- SrHfO3 (space group No. 62), vanadium on the Sr site, 1 of 8 replaced: HSE06 (remark: doubtful: the cells may differ in a second way, such as a distortion that only some of them made, so their differences needn't come from the stated change) average distance from the dopant site to its 8 nearest neighbors 2.546 Å
- Y3Ge2Si2 (space group No. 12), (001) surface, d_slab = 13.4 Å: LDA DOS within ~0.2 eV of E_F 0.479 states/eV per atom